## Be2LuLaBaO6 in Cm, No. 8
DFT (r2SCAN) results
density: 6.51 g/cm³
energy above competing phases: 63 meV/atom
cohesive energy: 6.45 eV/atom

## FeAsO4 (ferric arsenate) in Cmcm, No. 63
r2SCAN+U results
density: 4.62 g/cm³
energy above competing phases: -29 meV/atom
observed: FeAsO4 (monoclinic, P21/c): density = 4.32 g/cm³ (single crystal, specific gravity)

## IrMgB in P6_222, No. 180
DFT (PBEsol) results
volume: 12.5 Å³/atom

## TlRbCs2Br6 in Fm-3m, No. 225
HSEsol results
volume: 40.7 Å³/atom

## GaCrS3 in Fddd
DFT (PBE) results
net moment: 0.00 μB/atom

## W2Te3S in P1, No. 1, no spin
r2SCAN+rVV10 results
computed least direct gap: 1.25 eV

## CaCe2Os3Si3 in P4/nmm
DFT (r2SCAN) results
net moment: 0.00 μB/atom

## Zn(OH)2·H2O in Pc, No. 7
r2SCAN+rVV10 results
density: 3.19 g/cm³
energy above competing phases: 30 meV/atom
cohesive energy: 3.63 eV/atom